[DFT (LDA)] ordered Zr₀.₅Ti₀.₅Cl₃ [Fm3̄m, #225] (remark: not the ground state; doubtful: it includes the strain energy of another functional's geometry): formation energy from the elements = -1.78 eV/atom
[DFT-PBEsol] BaSc₂S₂Se₂ [Cccm, #66]: formation energy from the elements = -1.78 eV/atom
[r²SCAN+SOC] titanium telluride (Ti₃Te) [Pm3̄m, #221]: formation energy from the elements = -0.33 eV/atom
[MS1] ordered Zr₀.₅Ti₁.₅Ta [P4/mmm, #123]: formation energy from the elements = 0.10 eV/atom
[MACE-MPA-0 (machine-learned potential)] CaAg₂SiSe₃S [P1, #1]: formation energy from the elements = -0.72 eV/atom
[PET-MAD-S 1.6+D3(BJ) (machine-learned potential)] InAsS4 [I-4]: formation energy from the elements = -0.40 eV/atom
[DFT (LDA)] ordered ZnS₀.₆Se₀.₄ [I4̄m2, #119]: formation energy from the elements = -0.74 eV/atom
[PET-MAD-S 1.6 (machine-learned potential)] Mg-La-Y-Al compound MgLaYAl [F4̄3m, #216]: formation energy from the elements = -0.32 eV/atom
[DFT-HSE06] titanium silicide (Ti₂Si) [P6̄2m, #189] (remark: doubtful: it includes the strain energy of another functional's geometry): formation energy from the elements = -0.75 eV/atom
[DFT (LDA)] manganese zirconium fluoride (MnZrF₆) [R3̄, #148] (remark: doubtful: it includes the strain energy of another functional's geometry): formation energy from the elements = -3.37 eV/atom
[vdW-DF-C09] SrCuGe3 [I4mm]: formation energy from the elements = -0.41 eV/atom
[optB88-vdW] Cu-Au-Zn compound Cu₂AuZn₃ [P4/mmm, #123]: formation energy from the elements = -0.20 eV/atom